crystal; system; theory; remark; net reaction energy per atom removed [eV]
β-ZrF4(100) with one additional formula unit of ZrF4; reaction Zr* + 4 F* + 4 HCOOH(g) → Zr(HCOO)4(g) + 4 HF(g) at the added Zr atom (originally bonded to 6 F), cell area 1.54 nm²; HSE06-D3(BJ)//r2SCAN+rVV10; r2SCAN+rVV10 missed its lab check on which materials etch; 2.52
defective α-AlF3(01-12) surface with one AlF3 added as an ad-unit; reaction Al* + 3 F* + 2 N2H4(g) → AlF3(N2H4)2(g) at the added Al atom (originally bonded to 5 F), cell area 1.92 nm²; rev-vdW-DF2//r2SCAN+rVV10; not checked against measurements; 0.16